Crystal  Symmetry  System  Method  Remark  Result
4H-SiC  -  Na substituting for Si (Na_Si), 4H phase, silicon k position, q = -3, 1×10²⁶ defects/m³, no scattering by free electrons or holes  HSE06 (partly with r²SCAN force constants) + T-matrix and Boltzmann transport  the same calculation in r2SCAN missed its lab check on dopants that give free carriers; from a small supercell, whose images affect the defect strongly  mean phonon-defect scattering rate from the mass change alone (2 THz) 0.0023 ns⁻¹; mean phonon-defect scattering rate from the mass change alone (3 THz) 0.012 ns⁻¹; mean phonon-defect scattering rate from the mass change alone (4 THz) 0.040 ns⁻¹; mean phonon-defect scattering rate from the mass change alone (6 THz) 0.23 ns⁻¹; mean phonon-defect scattering rate from the mass change alone (8 THz) 1.3 ns⁻¹; mean phonon-defect scattering rate from the mass change alone (12 THz) 7.4 ns⁻¹
β-Ga2O3  C2/m  Sc substituting for Ga (Sc_Ga), neutral defects on octahedrally coordinated Ga sites at 1×10²⁰ cm⁻³  PBEsol (partly with r²SCAN force constants) + T-matrix and Boltzmann transport  the same calculation in r2SCAN missed its lab check; the longest shear waves are probably too slow  mean phonon-defect scattering rate from the mass change alone (1 THz) 0.011 ns⁻¹